Simulation summary

compound & symmetry & system & theory & remark & result \\
\hline
clean Si(100)-p(2×2) with buckled dimers & - & Pt atom (bonded to 5 C, and to Si of the surface) of intact adsorbed Pt(MeCp)Me3, surface concentration Γ = 0.85 nm⁻² & PBEsol ΔSCF on r²SCAN+rVV10 geometries & its lab check passed, but had no case like this; partly dissociated, with a bond stretched by over 18%; its calibration, in a metal, may not carry over; at best metastable, as a reacted form is lower; less sure for a transition metal in a compound & EB(Pt 4f7/2) (adsorbate-free surface E_vac = 0, calibrated to one experimental line) 77.67 eV \\
Na₂Si₂O₅ in the amorphous state & - & one H2O molecule, at one cell's bottleneck, in a ring of 4 Na, 2 Si and 6 O atoms, centred 0.4 Å from the nearest atom of the undisturbed glass, closest contact H to O 1.60 Å & r²SCAN on r²SCAN+rVV10 geometries & not checked against measurements; a learned potential made the glass; bonds of the glass change; for the intact gas, which may also react with the glass; a lower path may be missing & Ea for permeation (highest transition state on the easiest route through the glass vs. the free gas) 0.38 eV; migration energy Em (deepest site to the peak of the lowest-barrier path across the glass) 1.39 eV \\
the reaction Ir(hfac)(CO)2(g) + 5/2 O3(g) → Ir(s) + CF3CHO(g) + 3/2 CF2O(g) + 1/2 CO2(g) + 3 CO(g) + 5/2 O2(g) & - & hfac: hexafluoroacetylacetonate & r²SCAN+rVV10//rev-vdW-DF2 & this method missed its lab check, putting depositions too far uphill & electronic energy of reaction -6.19 eV; ΔrG at 200 °C, pi = 1 bar for every gas -10.30 eV; ΔrG at 300 °C, pi = 1 bar for every gas -11.10 eV; ΔrG at 400 °C, pi = 1 bar for every gas -11.89 eV \\
bimolecular gas-phase exchange Sn(C₂H₅)(CH₃)₃ + Zn(C₂H₅)₂ → Sn(C₂H₅)₂(CH₃)₂ + Zn(C₂H₅)(CH₃) & - & - & PW6B95-D3(BJ)//ωB97X-D3(BJ) & not checked against measurements & enthalpic barrier at 298 K from infinitely separated reactants along the singlet reaction path 121.4 kJ mol⁻¹ \\
amorphous indium gallium zinc oxide with an atomic ratio of In:Ga:Zn = 1:4:1 & - & Ga atom (neighbours O at 1.83, 1.85 and 1.86 Å; H at 1.57 Å; nearest metal Zn at 3.01 Å; 1.57 Å from the defect) at an O vacancy with one H 3.1 Å away (charge -1; as H on metal; the missing O was bonded to 3 Ga; the metals nearest to the vacant site are Ga at 1.6 Å, Ga at 2.3 Å, Ga at 2.6 Å, Ga at 3.0 Å and Zn at 3.2 Å) & r²SCAN & not checked against measurements; a learned potential made the glass; it may ionize in a larger cell; metals trap two of the electrons, and in HSE06 such forms are almost never as stable as charge +1; includes a lasting rearrangement of the glass; without the cell's charged background, about 0.2 eV higher per unit of positive charge; with the core hole its sign may differ & Ga 1s XPS binding energy shift (initial-state approximation) referenced to the mean of all Ga sites in the defect-free film -0.19 eV; initial-state gallium 1s core-electron binding energy minus that of the same atom without the defect 0.01 eV \\
the reaction Ni(iPr-amd)2* → Ni(iPr-amd)* + iPr-amd* on Ni/Si-terminated NiSi(111) precovered with 3.9 Cl per nm² & - & 1.54 nm² cell, iPr-amd: N,N'-diisopropylacetamidinate & r²SCAN+rVV10//rev-vdW-DF2 & the same calculation in rev-vdW-DF2 missed its lab check on clean surfaces' barriers; the surface itself rearranges; the layer rearranges into a higher form than its reference, and a lower one may exist; an adsorbed state may be short-lived; the saddle has no imaginary mode on a rigid slab; the search may have missed a lower arrangement of the layer & ETS − EIS, with the adsorbed reactant as initial state 0.50 eV \\
tungsten carbide (WC) & P-6m2, #187 & vacancy-mediated Fe diffusion, substituting for W, as a complex with a vacant W site & r²SCAN & - & Bader atomic charge of iron in the transition-state configuration 0.87 e; transition-state iron magnetic moment 2.32 μB; relaxation volume at the saddle point -2.2 Å^3; shortest Fe-C interatomic distance at the saddle point 2.19 Å; shortest Fe-W interatomic distance at the saddle point 2.82 Å \\
borosilicate glass (Si₃₀B₈O₇₂ model, Si:B = 15:4) & - & reaction B-O + HCl → B-Cl + H-O of one molecule with one B-O bond, one 1.36 Å B–O bond chosen for a low transition state, attacked B bonded to 3 O, leaving O bonded to 1 B and 1 Si at 138° to the bond, at the transition state & r²SCAN+rVV10 & the glass is a bond-switching model; the attacked bond doesn't fully break & partial charge of the attacked boron from Bader analysis 2.38 e; Bader charge q(O) of the leaving atom -1.56 e; QTAIM charge of the molecule's Cl atom -0.63 e; net Bader charge on the transferring H 0.61 e \\
N₂OSi₂ & Cmc2₁, #36 & point defect Mn_Si, total magnetic moment 3 μB for q = 0 and 4 μB for q = -1 & HISS & such barriers missed their lab check, and real ones can be far lower & classical thermal barrier for hole capture from the 1D configuration-coordinate model, starting charge state -1 0.57 eV; Marcus barrier for valence-band hole capture by the -1 charge state 0.37 eV \\
shorted PbZr₀.₅Ti₀.₅O₃-based FeCAP (P4mm phase, (001) orientation) with Ir(001) electrodes & - & 16 cation planes thick, ending in (Zr,Ti)O2 below and PbO above, ordered alloy, fcc Ir strained to fit the film, abrupt single-domain model, at the top electrode & TASK on r²SCAN+rVV10 geometries & the same calculation in r2SCAN+rVV10 missed its lab check; a band edge is near the Fermi level in r2SCAN+rVV10, so carriers may spill into the film; includes any change in the interface's bonding & ferroelectric modulation of the electron barrier height (polarisation away from minus towards the electrode) 0.08 eV \\
indium phosphide (InP) & F-43m, #216 & substitutional Mn on the In site at the P-core undissociated 60° dislocation, Burgers vector 1/2⟨110⟩, line along ⟨110⟩, glide plane (111), core structure: glide set, with a 5/7 ring and a single period, one defect per 16.7 Å of line & r²SCAN & this method missed its lab check in Si; the core shifts or is rebuilt, so it depends on the defects' spacing; includes the potential of a charged line, which depends on the cell & E_bind to the dislocation, positive when bound, EF at 63% of Eg from the valence band maximum, q_core = +2 and q_bulk = -1 0.23 eV; dislocation binding energy of the defect with charge +1, positive if attractive 1.44 eV; dislocation binding energy of the defect with charge -1, positive if attractive 0.13 eV \\
interstitial F in amorphous InGaZnO4 (cooled at 3 K/ps) & - & at a site where it rests at charge -1 as a fluoride ion, with F bonded to Zn at 2.04 Å, In at 2.23 Å, Zn at 2.30 Å, In at 2.43 Å, Fermi level at the conduction band minimum, against ½F2 & HISS & a learned potential made the glass; not checked against measurements; one site in one model; includes a lasting rearrangement of the glass & energy required to form the defect in charge state -1 -3.92 eV \\